DFT results

| compound | space group | case | method | density of states within about 0.2 eV of the Fermi level [states/eV per atom] | energy relative to the unstrained cell [meV/atom] | mean in-plane stress, positive in tension [GPa] |
|---|---|---|---|---|---|---|
| rock salt lanthanum antimonide | Fm-3m | (001)-plane biaxial strain: -3%, cell clamped out of plane | r2SCAN | 0.095 | 32.86 | -5.394 |